First-principles data

orthorhombic LaZn (No. 63) by r2SCAN => 5d-projected electron count per La site in the occupied bands 2.6, mean energy of the filled lanthanum 5d states measured from the Fermi level -1.30 eV, 4f-projected electron count per La site in the occupied bands 0.1, mean energy of the filled lanthanum 4f states measured from the Fermi level -0.87 eV, 3d-projected electron count per Zn site in the occupied bands 9.9, mean energy of the filled zinc 3d states measured from the Fermi level -7.18 eV
orthorhombic Al3ScTi2 (No. 74) by r2SCAN => 3d-projected electron count per Sc site in the occupied bands 2.0, mean energy of the filled scandium 3d states measured from the Fermi level -1.70 eV, 3d-projected electron count per Ti site in the occupied bands 2.9, mean energy of the filled titanium 3d states measured from the Fermi level -1.42 eV, 3p-projected electron count per Al site in the occupied bands 2.4, mean energy of the filled aluminum 3p states measured from the Fermi level -2.85 eV
LaPd2PtSi (P4mm) by r2SCAN => 5d-projected electron count per Pt site in the occupied bands 9.0, mean energy of the filled platinum 5d states measured from the Fermi level -3.81 eV, 3p-projected electron count per Si site in the occupied bands 2.7, mean energy of the filled silicon 3p states measured from the Fermi level -3.96 eV
trigonal Ag6InLa2 (No. 164) by r2SCAN => 5s-projected electron count per In site in the occupied bands 1.3, mean energy of the filled indium 5s states measured from the Fermi level -5.87 eV, 5p-projected electron count per In site in the occupied bands 2.6, mean energy of the filled indium 5p states measured from the Fermi level -2.20 eV
FrAgGeO3 (C2/m) by r2SCAN => 2p-projected electron count per O site in the occupied bands 5.0, band center ε_2p − E_VBM of occupied O states -2.90 eV
monoclinic AgMgPd4 (No. 12) by r2SCAN => 4d-projected electron count per Pd site in the occupied bands 9.5, mean energy of the filled palladium 4d states measured from the Fermi level -2.18 eV, 4d-projected electron count per Ag site in the occupied bands 9.8, mean energy of the filled silver 4d states measured from the Fermi level -4.60 eV
cubic Ta2Zr (No. 227) by r2SCAN => 4d-projected electron count per Zr site in the occupied bands 2.9, mean energy of the filled zirconium 4d states measured from the Fermi level -1.07 eV, 5d-projected electron count per Ta site in the occupied bands 4.1, mean energy of the filled tantalum 5d states measured from the Fermi level -1.40 eV
Sr2Pt4Al3Si (P-4m2) by r2SCAN => 5d-projected electron count per Pt site in the occupied bands 9.1, mean energy of the filled platinum 5d states measured from the Fermi level -3.83 eV, 3p-projected electron count per Al site in the occupied bands 2.2, mean energy of the filled aluminum 3p states measured from the Fermi level -3.40 eV, 3p-projected electron count per Si site in the occupied bands 3.0, mean energy of the filled silicon 3p states measured from the Fermi level -3.49 eV